Computed values

Task: estimate the r2SCAN meta-GGA result for a neutral oxygen interstitial in hexagonal LaO₄P (relative to the pure elements, supercell of 36 atoms).
Answer: formation energy 1.84 eV

Task: estimate the PET-MAD-S 1.6 (machine-learned potential) result for Hf₂N₄VZr (R3m, rhombohedral).
Answer: bulk modulus K 233 GPa

Task: estimate the r2SCAN meta-GGA result for a neutral vacancy on the sulfur sublattice (next to 6 Ba) in Ba₃S₄Sn (Pmm2, orthorhombic) (relative to the pure elements, supercell of 32 atoms).
Answer: formation energy 4.72 eV

Q: What does r2SCAN meta-GGA give for neutral antisite palladium on the gallium sublattice (site 1 of 3) in Au₃Ba₂Ga₄Pd (P4̄m2, tetragonal) (relative to the pure elements, supercell of 30 atoms)?
A: The formation energy is 0.18 eV.